Computed values

Crystal & Functional & Remark & Segregation energy from its most stable site in bulk W (negative if bound) [eV] \\
\hline
Ni diffusion along the Σ9 (114)[1-10] symmetric tilt grain boundary in bcc W & RPBE & the same calculation in r2SCAN missed its lab check & -1.44 \\